DFT results

Q: What does r²SCAN+rVV10 give for initially bare α-quartz SiO2(0001), closed by siloxane bridges, after replacing 1.4 O per nm² by 2 Cl each (1.44 nm² cell) (remark: a rebuilt layer, which a real surface needn't reach)?
A: The ΔE_vac vs. the unmodified surface (referenced to the potential deep in the slab) is 0.02 eV.

Q: What does HSE06//r²SCAN+rVV10 give for α-MoO3(010) following HCl adsorption on the bare surface to θ = 5.4 nm⁻² (periodic surface cell, 1.29 nm² in area) (remark: a rebuilt layer, which a real surface needn't reach; the slab may be too thin)?
A: The ΔE_vac vs. the unmodified surface (referenced to the potential deep in the slab) is -0.41 eV.

Q: What does HSE06//r²SCAN+rVV10 give for H-saturated 4H-SiC(000-1) (one H on each topmost C) after 3.1 HCl/nm² of adsorption (periodic surface cell, 0.98 nm² in area) (remark: a rebuilt layer, which a real surface needn't reach; on the hexagonally stacked one of this polytype's two terraces; r2SCAN+rVV10 missed its lab check on level shifts)?
A: The ΔE_vac vs. the unmodified surface (referenced to the potential deep in the slab) is 0.92 eV.

Q: What does RPBE//r²SCAN+rVV10 give for initially bare hexagonal La2O3(0001), after replacing 5.8 O per nm² by 2 F each (1.20 nm² cell) (remark: a rebuilt layer, which a real surface needn't reach; the slab may be too thin)?
A: The ΔE_vac vs. the unmodified surface (referenced to the potential deep in the slab) is -0.21 eV.

Task: estimate the RPBE//r²SCAN+rVV10 result for initially clean amorphous InGaZnO4 after adsorption of 3.4 HF/nm² (periodic surface cell, 1.16 nm² in area) (remark: a rebuilt layer, which a real surface needn't reach; one patch of a glass that a learned potential made).
Answer: ΔE_vac vs. the unmodified surface (referenced to the potential deep in the slab) -0.10 eV

Task: estimate the RPBE//r²SCAN+rVV10 result for initially bare rutile GeO2(110), after replacing 0.9 O per nm² by 2 Cl each (1.07 nm² cell) (remark: sensitive to the slab's thickness).
Answer: ΔE_vac vs. the unmodified surface (referenced to the potential deep in the slab) 0.04 eV

Task: estimate the RPBE//r²SCAN+rVV10 result for (0001)-oriented AlN with NH2 (θ = 0.75) and NH3 (θ = 0.25) preadsorbed on separate top Al atoms, plus HCl adsorbed at an areal density of 8.0 × 10¹⁴ cm⁻² (periodic surface cell, 1.00 nm² in area) (remark: the polar slab has an unscreened field).
Answer: ΔE_vac vs. the unmodified surface (referenced to the potential deep in the slab) 1.67 eV

Q: What does rev-vdW-DF2//r²SCAN+rVV10 give for a structurally rearranged, initially clean (001) face of monoclinic ZrO2 that has adsorbed 8.4 HBr molecules per square nanometer (periodic surface cell, 1.07 nm² in area) (remark: a rebuilt layer, which a real surface needn't reach)?
A: The ΔE_vac vs. the unmodified surface (referenced to the potential deep in the slab) is 0.40 eV.